crystal & space group & functional & result \\
\hline
Si3 Y1 & #63 & r2SCAN & EFG tensor eigenvalue V$_{zz}$ for Y -2.44 ×10²¹ V/m²; asymmetry parameter of the electric field gradient at Y 0.02 \\
Na2CuPt2O6 & C2/m & r2SCAN+U & mean Cu spin moment together with the spin it induces in its surroundings 1 μ_B \\
Pd & Im-3m & r2SCAN & g(E$_F$) 1.23 per eV per atom \\
C$_4$H$_{16}$Cl$_4$CuN$_2$O$_2$ & #15 & r2SCAN+rVV10 & minimum hydrogen–oxygen bond distance d$_{min}$ 0.97 angstrom; minimum nitrogen–hydrogen bond distance d$_{min}$ 1.03 angstrom; minimum hydrogen–carbon bond distance d$_{min}$ 1.09 angstrom; minimum copper–chlorine bond distance d$_{min}$ 2.24 angstrom; minimum hydrogen–chlorine bond distance d$_{min}$ 2.24 angstrom \\
Ba3 In4 Zn2 & #12 & r2SCAN & 450 nm reflectance 50 %; 550 nm reflectance 57 %; 633 nm reflectance 59 %; 650 nm reflectance 59 % \\
C$_3$H$_{10}$Br$_3$HgN & #14 & HSE06 & calculated direct band gap 3.79 eV; calculated band-gap energy (incl. SOC) 3.72 eV; calculated E$_g$^dir (with SOC) 3.72 eV \\
Sr2IrO5 & Pnma & r2SCAN & Weiss temperature -249 K \\
Ag1 Al7 La2 & #99 & r2SCAN & small-sphere absorption in water over the 400–700 nm range 12 μm²/μm³; small-sphere absorption in water over the 700–1350 nm range 3.9 μm²/μm³ \\